gas-phase reaction GaCl2(NEt2) → GaCl2(NHEt) + C2H4; r2SCAN-D4//PBE0-D3(BJ) (remark: not checked against measurements); activation enthalpy at 298 K (one step): 274.4 kJ/mol
In-Zn-O in the amorphous phase (In:Zn at. ratio 1:3), In atom (bonded to 5 O; 3.18 Å from the defect) at an O vacancy holding two H (charge 0; as two H on metals; the missing O was bonded to 1 In and 3 Zn; nearest metals Zn at 1.9 Å, Zn at 2.1 Å, Zn at 2.2 Å, In at 2.3 Å and Zn at 3.0 Å); LAK on r2SCAN geometries (remark: such values missed their lab check, which had only other elements; a learned potential made the glass); quadrupole coupling C_Q of ¹¹⁵In: 285 MHz
In-Ga-O in the amorphous phase (In:Ga at. ratio 1:2), O atom (neighbours Ga at 1.94 Å (which has 5 O), Ga at 2.10 Å (6 O), In at 2.25 Å (5 O), In at 2.28 Å (3 O); 2.38 Å from the defect) at an O vacancy holding one H (charge 0; as H on metal; the missing O was bonded to 2 In and 1 Ga; nearest metals Ga at 1.8 Å, In at 2.2 Å, In at 2.3 Å, Ga at 3.0 Å and Ga at 3.4 Å); LAK on r2SCAN geometries (remark: a learned potential made the glass; this form is never the stable one in HSE06); net s spin on the atom (in its PAW sphere): 0.003 electrons; net p spin on the atom (in its PAW sphere): 0.043 electrons
LaPdTl (space group P-62m), r2SCAN structure; HSE06; mean Fermi velocity: 4.91 ×10⁵ m/s